First-principles data

the Bethe-Salpeter equation (on r2SCAN's bands) predicts that Ba2P7I [P21/m] (gap: HSE06) has a BSE-calculated electron–hole binding energy of the lowest-lying spin-singlet exciton of 0.280 eV.

the Bethe-Salpeter equation (on r2SCAN's bands) gives Sb2Te5O16F8 [P-1] a BSE-calculated electron–hole binding energy of the lowest-lying spin-singlet exciton of 0.587 eV.

the Bethe-Salpeter equation (on r2SCAN's bands) predicts that Al2V2Re2O15 [R-3m] has a BSE-calculated electron–hole binding energy of the lowest-lying spin-singlet exciton of 1.574 eV, an energy of the first bright exciton relative to the lowest singlet exciton of 399 meV, a total oscillator strength of the lowest bright exciton of 0.17 per nm³, a lowest bright exciton oscillator strength for optimally polarised light of 0.3 per nm³ and a ΔEST of 343.9 meV.

the Bethe-Salpeter equation (on r2SCAN's bands) gives Cs2HfCl6 [Fm-3m] (gap: HSE06) a BSE-calculated electron–hole binding energy of the lowest-lying spin-singlet exciton of 1.937 eV, an energy of the first bright exciton relative to the lowest singlet exciton of 368 meV, a total oscillator strength of the lowest bright exciton of 1.66 per nm³, a lowest bright exciton oscillator strength for optimally polarised light of 1.7 per nm³ and a ΔEST of 231.3 meV.